Simulation summary

Compound & Space group & System & Theory & Remark & Surface energy [J/m²] \\
\hline
α-GeTe(11$\bar{2}$0) surface & R3m & 6.3 Å thick film & PW91 & - & 0.33 \\
Pd$_2$GeSi(100) surface & Pmn2$_1$ & 6.9 Å thick film & DFT-PBEsol & - & 1.43 \\
WMo3 & R-3m & (0001) surface, 5.5 Å film & DFT-PBEsol & doubtful: it includes the strain energy of another functional's geometry & 3.48 \\
GaAlNAs(11$\bar{2}$0) surface & P3m1 & 3.5 Å thick film & PET-OMat-S (machine-learned potential) & - & 0.05 \\
IrPdSi$_2$(100) surface & Pmn2$_1$ & 3.5 Å thick film & DFT-PBE & - & 1.44 \\
Li4MgHg2Ge & R3m & (11-20) surface, 9.1 Å film & PET-MAD-S 1.6 (machine-learned potential) & - & 0.65 \\
Zn$_2$SSe(010) surface & Pmc2$_1$ & 13.7 Å thick film & DFT-PBE & - & 0.30 \\
Zn$_2$GeO$_4$(110) surface & I$\bar{4}$2d & 12.6 Å thick film & PET-OMAD-S (machine-learned potential) & - & 0.91 \\
PtNiGe$_2$(100) surface & Pmn2$_1$ & 7.2 Å thick film & PET-OMat-S (machine-learned potential) & - & 1.12 \\
PtNi$_3$Al$_4$(110) surface & P4/mmm & 4.1 Å thick film & r2SCAN+rVV10 & doubtful: it includes the strain energy of another functional's geometry & 1.89 \\
MnFe$_2$Co(11$\bar{2}$0) surface & P3m1 & 4.9 Å thick film & DFT-PBEsol & doubtful: the cells may differ in a second way, such as a distortion that only some of them made, so their differences needn't come from the stated change & 3.84 \\
Cd3MgZn2O6 & P31m & (10-10) surface, 15.2 Å film & DFT-r2SCAN & - & 0.78 \\
tetragonal SrHfO$_3$(100) surface & - & 8.7 Å thick film & DFT-PBE & - & 1.19 \\
MgAl$_4$(010) surface & P$\bar{1}$ & 18.8 Å thick film & PET-OMAD-S (machine-learned potential) & doubtful & 0.98 \\
layered hexagonal AlN(10$\bar{1}$0) surface & - & 17.2 Å thick film & DFT-PBEsol & - & 1.99 \\
TiNbCu$_2$(110) surface & P4mm & 8.8 Å thick film & DFT-r2SCAN & - & 2.08 \\